DFT results

RuPt [P4/nmm, No. 129] was studied in DFT (r2SCAN), where its average interband ε₂ between 800 and 2500 nm equals 99.
Within DFT (r2SCAN), Y2Cu3AlGe4 [P-4m2, No. 115] is found to have an average interband ε₂ between 800 and 2500 nm of 32.
Within DFT (r2SCAN), V3B4 [Immm, No. 71] is found to have an average interband ε₂ between 800 and 2500 nm of 29.
V2CuGa [Pmmm, No. 47] was studied in DFT (r2SCAN), where its average interband ε₂ between 800 and 2500 nm equals 22.